Formula & Case & Method & Remark & Result \\
\hline
vacancy-compensated Ca-doped Pca2₁ Hf0.5Zr0.5O2, Ca on 3.12% of cation sites and vacancies on 1.56% of O sites & film orientation (001), biaxial strain +2%, one Zr16Hf15CaO63 SQS, switching path: uniform, polar ↔ spacer layer swap & GGA-PBEsol & the same calculation in r2SCAN+rVV10 missed its lab check; real films switch at far lower fields & intrinsic coercive field for forward switching, from the steepest slope of the energy path 26.5 MV/cm; intrinsic coercive field for backward switching, from the steepest slope of the energy path 26.7 MV/cm \\
N2(ads) on a-SiO2, OH site density 4.1 /nm² & molecular adsorption, coverage 0.69 nm⁻² & r2SCAN+rVV10 & one small patch, and a learned potential made the glass; the surface is metastable, as it has a lower form & surface deformation energy 0.00 eV; deformation energy of the adsorbate 0.00 eV; interaction energy between the deformed adsorbate and the deformed surface -0.23 eV; nonlocal dispersion contribution to the adsorption energy -0.11 eV; change in zero-point energy upon adsorption 0.03 eV; top harmonic vibrational wavenumber of the adsorbate 2434 cm⁻¹ \\
clean silicon (001) surface with a 2×1 reconstruction & reaction SiH2Cl2(g) → SiHCl2* + H* (dissociative adsorption; SiHCl2 goes to the Ge atom and H to the Si atom) at the two atoms of one dimer (bare Si and bare Ge), periodic surface cell, 2.36 nm² & RPBE//r2SCAN+rVV10 & not checked against measurements & reactant adsorption energy (negative if bound) 0.14 eV; ΔE_rxn from the separated reactants to the product -1.25 eV \\
the gas-phase dissociation MoCp2Cl2⁻ (in loosely held pieces) → MoCpCl2 + Cp⁻ & - & ωB97M-V//ωB97X-D3(BJ) & not checked against measurements & energy change on dissociation at 0 K 2.49 eV \\
reaction of NH2* with O* to form NH* and OH* on Si-terminated C49-TiSi2(021) (cell with a < c < b) & - & harmonic transition-state theory on optB88-vdW//rev-vdW-DF2 & the same calculation in rev-vdW-DF2 missed its lab check on barriers & log₁₀(k_1/s⁻¹), forward step, per site with θ = 1 for each adsorbed reactant, T = 200 °C 4.8; log₁₀(k_1/s⁻¹), forward step, per site with θ = 1 for each adsorbed reactant, T = 300 °C 6.1; log₁₀(k_1/s⁻¹), forward step, per site with θ = 1 for each adsorbed reactant, T = 400 °C 7.1; base-10 logarithm of the per-site reverse rate constant in s⁻¹ at 300 °C and unit coverages 10.5 \\
the reactant complex of the gas-phase insertion SiHCl3 + SiH2 → SiH3SiCl3 & singlet & ωB97X-D3(BJ) & - & entropy relative to the separated reactants at 298 K and 1 bar -131.2 J/(mol K); bond length d_Cl–Si of the additional bond between the two reacting species 2.53 Å; Mayer bond index of the additional Cl–Si bond joining the two reactants 0.37; total Hirshfeld charge of the reactant 1 fragment 0.18 e \\
oxygen vacancy occupied by two hydrogen atoms in low-density amorphous InGaZnO4 (5.24 g/cm³) & avg. over sites & r2SCAN + transition-state theory & a learned potential made the glass; not checked against measurements & lg(k/s⁻¹) for the lowest-barrier H jump from metal to metal at 100 °C in charge state 0 2.6; lg(k/s⁻¹) for the lowest-barrier H jump from metal to metal at 250 °C in charge state 0 5.6; lg(k/s⁻¹) for the lowest-barrier H jump from metal to metal at 400 °C in charge state 0 7.2 \\
TaCl5 on θ-TaN(0001) with a full NH layer in place of the next N layer & molecular adsorption, coverage 1.12 nm⁻² & r2SCAN+rVV10 & an idealized termination & nearest nonbonded approach of adsorbate Ta to surface H 3.19 Å; largest change in Ta-Cl bond length on adsorption -0.086 Å \\
the reaction Rh(cyclo[CCHCHCHCH])(cod)* → Rh(cod)* + cyclo[CCHCHCHCH]* on Rh(111) & cod: 1,5-cyclooctadiene & optB88-vdW//rev-vdW-DF2 & the same calculation in rev-vdW-DF2 missed its lab check & activation energy (E_a) relative to the adsorbed reactant state 0.67 eV \\
H interstitial in an amorphous In-Zn mixed oxide (In:Zn = 1:1 by moles of metal) & S1 (162-atom structural model) & HISS & a learned potential made the glass; the activation energy is too high, to judge by measurements & E_m (long-range, from the deepest site), q = +1 1.30 eV \\
gas-phase reaction HMe-amd → CH3NHC(CH3)N + CH3 & HMe-amd: N,N'-dimethylacetamidine & PBE0-D3(BJ) & - & enthalpy change for the reaction at 298 K 317.0 kJ mol⁻¹; entropy change of the reaction at 298 K and 1 bar 169 J/(mol K) \\
loss of SH from PH2(SH) to give PH2 in the gas phase & - & CCSD(T)//ωB97X-D3(BJ) & not checked against measurements & BDE(0 K) 2.74 eV \\
isolated Sc⁰–Rh⁰ atom pair & lowest state found, impact parameter b = 0, vs. E_cm & scalar-relativistic CCSD(T) & not checked against measurements & turning-point distance for a collision energy of 1 eV 1.536 Å; turning-point distance for a collision energy of 3 eV 1.491 Å; turning-point distance for a collision energy of 10 eV 1.385 Å; turning-point distance for a collision energy of 30 eV 1.228 Å; turning-point distance for a collision energy of 100 eV 1.007 Å; turning-point distance for a collision energy of 300 eV 0.801 Å \\
gas-phase dissociative electron attachment e⁻ + CF2=CFCH=CH2 → CF2CFCHCH + H⁻ & parent molecule: 1,1,2-trifluoro-1,3-butadiene & ωB97M-V//ωB97X-D3(BJ) & not checked against measurements & thermodynamic threshold (T = 0 K) 4.07 eV \\
cleavage of surface-bound acetylacetonate into adsorbed CH3C(O)CHC(CH2)O and one hydrogen adatom on the (321) face of Mo & acac: acetylacetonate & harmonic transition-state theory on r2SCAN+rVV10//rev-vdW-DF2 & the same calculation in rev-vdW-DF2 missed its lab check on barriers & log10 of the forward rate constant in s⁻¹ at 200 °C 10.1; log10 of the forward rate constant in s⁻¹ at 300 °C 10.6; log10 of the forward rate constant in s⁻¹ at 400 °C 11.0; base-10 logarithm of the per-site reverse rate constant in s⁻¹ at 300 °C and unit coverages 3.2 \\
a-In-Ga-O (cation ratio In:Ga = 1:2) & O atom (bonded to 1 In and 2 Ga; 2.76 Å from the defect) at interstitial H (charge -1; as H on metal; nearest metals Ga at 1.5 Å, In at 3.0 Å, In at 3.0 Å, Ga at 3.1 Å and Ga at 3.2 Å) & LAK on r2SCAN geometries & such values missed their lab check; a learned potential made the glass; usually not the lowest form at this charge & ¹⁷O quadrupole coupling constant (C_Q) 4.27 MHz \\
conversion of [Fe(H2O)6]²⁺ to dissolved [Fe(C6H4O2)(H2O)4] in water with uptake of one C6H4O2²⁻ and loss of 2 H2O & ligand, in any protonation state: catecholate & r2SCAN-D4/SMD//B3LYP-D4 with 12 explicit outer waters & the same calculation in ωB97M-V/SMD missed its lab check; the method's mean absolute error on like measurements is 1.9 log units & log K for binding at 25 °C 14.4 \\
gas-phase reaction [Sc(OEt)3]2 → 2 Sc(OEt)3 & - & r2SCAN-D4//PBE0-D3(BJ) & not checked against measurements & dissociation enthalpy at 298 K 261.3 kJ mol⁻¹ \\
isolated Na⁰–Mo⁰ atom pair & lowest electronic state found, unrestricted calculation & scalar-relativistic r2SCAN & - & number of excess majority-spin electrons at a distance of 0.5 Å 3; number of excess majority-spin electrons at a distance of 0.6 Å 1; number of excess majority-spin electrons at a distance of 0.7 Å 1; number of excess majority-spin electrons at a distance of 0.8 Å 1; number of excess majority-spin electrons at a distance of 0.9 Å 1; number of excess majority-spin electrons at a distance of 1 Å 1 \\
thermal ALD of Ru on Ru(0001) from Ru(cymene)(tmm), then HI, then H2 & doses: 10 Pa for 2 s then 100 Pa for 10 s then 100 Pa for 10 s, with 5 s purges, cymene: p-cymene, tmm: trimethylenemethane & a mean-field microkinetic model on r2SCAN+rVV10//rev-vdW-DF2 (worse than guessing on published processes) & this model missed its lab check; the model has no sink for the precursor's carbon, so any that stays limits growth; self-limited growth, with solid C favoured & net number of Ru atoms deposited per unit area per cycle at 300 °C 0.36 atoms/nm² \\
the reaction Al(Cp)* → Al* + (Cp)* on Al-terminated θ-CuAl2(001) precovered with 10.9 Al per nm² & 1.46 nm² cell & harmonic transition-state theory on RPBE//rev-vdW-DF2 & the surface itself rearranges & log10 of the forward rate constant in s⁻¹ at 200 °C 4.1; log10 of the forward rate constant in s⁻¹ at 300 °C 5.4; log10 of the forward rate constant in s⁻¹ at 400 °C 6.4 \\
SiBr4 adsorbate on the silicon-terminated (112) face of tetragonal-phase MoSi2 & - & rev-vdW-DF2 & - & change in zero-point energy upon adsorption 0.02 eV; total net Bader charge summed over the adsorbate atoms -0.02 e; adsorbate-induced work function change, one adsorbate per 1.24 nm² -0.21 eV; top harmonic vibrational frequency of the adsorbed species 470 cm⁻¹ \\
amorphous In-Ga-Zn oxide (In:Ga:Zn = 1:2:1) & metal with a share of the trapped electrons at an O vacancy holding one H (charge -1; with two electrons trapped on metals) & r²SCAN & such values missed their lab check, which had only other elements; a learned potential made the glass; some sites may ionize in a larger cell; some sites aren't minima in HSE06; some sites include a lasting rearrangement of the glass; most sites are probably less stable than at charge +1 & absolute value of C_Q(¹¹⁵In), averaged over 11 In-occupied sites 309 MHz; ¹¹⁵In quadrupole coupling e²qQ/h (C_Q), smallest magnitude among 11 sites occupied by In 108 MHz; ¹¹⁵In quadrupole coupling e²qQ/h (C_Q), largest magnitude among 11 sites occupied by In 386 MHz; 1σ dispersion in the magnitude of C_Q (e²qQ/h) for ¹¹⁵In over 11 indium sites 81 MHz \\
hydroxylated monoclinic HfO2(-111) surface (2.3 terminal OH/nm², 2.3 bridging OH/nm²) & surface Hf atom (bonded to 6 O, and to O of the adsorbate; 1.5 Å below the adsorbate-free surface's top heavy atom) beside the adsorbed product of the step O-H* + Hf(MeCp)2Me(OMe) → O-Hf(MeCp)2(OMe)* + CH4, θ = 0.76 nm⁻² & r2SCAN ΔSCF on r2SCAN+rVV10 geometries & its lab check passed, but had no case like this; its calibration, in a metal, may not carry over; the product may have lower forms; less sure for a transition metal in a compound & Hf 4f7/2 core ionization energy (relative to the vacuum level of the surface with no adsorbate, calibrated using one experimental peak) 21.51 eV \\